According to r²SCAN, Mo2OsB2 [Pnnm] (remark: with spin-orbit coupling) has a formation energy ΔEcp relative to the most competing phases of 52 meV atom⁻¹.
At the HSE level, NaGeNbO5 [No. 14] shows a theoretical minimum direct band gap of 4.87 eV and a theoretical band gap with SOC of 4.87 eV.